Simulation summary

compound & symmetry & functional & C44 [GPa] & Hill-averaged Poisson ratio & longitudinal wave velocity of the polycrystalline aggregate [km/s] & v_t (polycrystal) [km/s] & θ_D^el [K] \\
\hline
TiPd₇ & I4/mmm & EAM (force field) & 61.22 & 0.388 & 4.485 & 1.919 & 260.6 \\